According to PBEsol, a pyrite FeS2(001) slab (5.3 Å film) (remark: doubtful) has a surface energy σ of 1.34 J/m².
According to PBE, a chalcopyrite CuAlS2(110) slab (7.4 Å film) (remark: doubtful: it includes the strain energy of another functional's geometry) has a surface energy σ of 0.49 J/m².
According to PBE, a W3MoSi8(010) slab [Cmmm] (7.9 Å film) has a surface energy σ of 2.39 J/m².
At the PBEsol+D3(BJ) level, an In2GaAl2As5(11-20) slab [R3m] (8.3 Å film) (remark: doubtful: it includes the strain energy of another functional's geometry) shows a surface energy σ of 0.91 J/m².
According to PET-OMat-S (machine-learned potential), the (010) surface of Ti2SiTe6 [C2/m] (7.3 Å film) has a surface energy σ of 0.27 J/m².
At the PBE level, a Sr2CuO3(001) slab [Immm] (19.0 Å film) (remark: doubtful) shows a surface energy σ of 0.61 J/m².
At the PBEsol level, a NiAs-type CrSb(10-10) slab (6.8 Å film) shows a surface energy σ of 1.19 J/m².
At the PBE level, a Ni3Cu2Al5(110) slab [P4/mmm] (6.2 Å film) shows a surface energy σ of 1.35 J/m².
At the r2SCAN level, a TiW2(100) slab [Fmmm] (7.8 Å film) (remark: doubtful: it includes the strain energy of another functional's geometry) shows a surface energy σ of 3.25 J/m².
According to PBEsol, a CrFe2(10-10) slab [P-3m1] (13.7 Å film) has a surface energy σ of 3.32 J/m².
At the PBE level, a Lu(10-10) slab [P6_3/mmc] (18.2 Å film) shows a surface energy σ of 1.07 J/m².
At the PBEsol level, a TaNbN2(11-20) slab [P-6m2] (8.8 Å film) shows a surface energy σ of 3.34 J/m².